Relaxed structures from a DFT study of the aqueous cleavage of the Si-Cl bond of Si(SiH3)3-Cl (a cluster model of silicon after a halogen's etch) by acid hydrolysis with H3O⁺; 6 further explicit waters

They can include metastable forms and fragments. Learned potentials proposed many of the starting structures.

The reactants' complex (1 Cl, 24 H, 7 O and 4 Si atoms, charge +1, singlet), relaxed in B3LYP-D4 in a continuum of water:
36
pbc="F F F"
Si 3.318 -2.288 -0.135
Si 0.986 -2.554 -0.263
Si -0.109 -0.981 -1.616
Si -0.081 -2.942 1.795
Cl 0.704 -4.366 -1.402
O 2.5 1.75 -0.274
O -1.12 3.01 -2.085
O -0.728 1.392 1.751
O -3.224 1.362 -1.729
O -2.959 0.176 0.783
O 1.484 -0.212 1.332
O 0.297 3.032 0.021
H 3.989 -3.48 -0.718
H 3.761 -2.136 1.274
H 3.741 -1.089 -0.903
H -1.471 -1.492 -1.922
H 0.636 -0.836 -2.895
H -0.22 0.34 -0.966
H 0.886 -2.858 2.92
H -1.159 -1.943 2.01
H -0.693 -4.297 1.798
H 0.677 0.304 1.571
H 2.253 0.967 0.282
H 2.648 1.398 -1.166
H -1.904 2.404 -1.968
H -0.284 3.03 -0.839
H -1.569 0.96 1.449
H -0.902 1.738 2.64
H -3.242 0.658 -2.396
H -1.49 3.884 -2.284
H -3.759 0.3 1.319
H -2.802 -0.783 0.786
H 1.958 -0.35 2.166
H -3.147 0.893 -0.867
H 1.192 2.566 -0.18
H -0.164 2.442 0.71

The products' complex (1 Cl, 24 H, 7 O and 4 Si atoms, charge +1, singlet), relaxed in B3LYP-D4 in a continuum of water:
36
pbc="F F F"
Si 1.731 1.142 3.383
Si 0.533 -0.591 2.335
Si 1.919 -2.438 1.91
Si -1.356 -1.209 3.596
Cl -1.765 2.369 0.499
O -1.156 -1.441 -1.1
O -0.007 2.5 -1.95
O 1.706 0.718 -1.272
O 0.469 -0.966 -3.065
O 0.044 -0.066 0.794
O -2.922 0.293 -1.628
O -1.234 1.102 -3.714
H 0.86 2.327 3.599
H 2.236 0.672 4.7
H 2.886 1.548 2.54
H 3.086 -2.024 1.087
H 2.407 -3 3.196
H 1.167 -3.49 1.176
H -0.917 -1.707 4.927
H -2.255 -0.041 3.793
H -2.115 -2.283 2.904
H -0.664 -1.016 -0.329
H -1.938 -0.777 -1.311
H -0.522 -1.374 -1.894
H -0.618 2.536 -1.146
H -0.523 2.023 -2.702
H 2.616 0.96 -1.038
H 1.277 0.384 -0.449
H 0.935 -1.665 -3.55
H 1.15 -0.455 -2.569
H -0.543 0.741 0.752
H 0.755 1.859 -1.692
H -2.724 0.984 -0.954
H -2.544 0.651 -2.461
H -0.646 0.311 -3.744
H -1.324 1.425 -4.624
